DFT results

r2SCAN on r2SCAN+rVV10 geometries predicts that a surface Ta atom (bonded to 10 Ta, and to N of the adsorbate; 0.3 Å above the adsorbate-free surface's top heavy atom; one of 4 alike) beside the adsorbed product of the step Hf(NMe2)4 → Hf(NMe2)3* + NMe2* on Ta(110) (clean surface) (surface coverage 0.81 nm⁻²) (remark: the product may have lower forms) has an atoms-in-molecules (AIM) charge on Ta in the ground state of 0.27 e, a Bader charge of Ta with the core hole (hole charge included) of -0.48 e and a difference between the highest and lowest initial-state Ta 4f7/2 shifts of like atoms of 0.20 eV.